DFT results

We ran optB88-vdW on an atomically thin sheet of monoclinic CuCrBr4 (P2/m, no. 10) (N = 2 layers) and found that its electronic density of states near the Fermi level (within about 0.2 eV) is 0.588 states/eV per atom, its spin polarisation near the Fermi level is 87.88 % and its max. atomic spin moment m_s is 3.076 Bohr magnetons.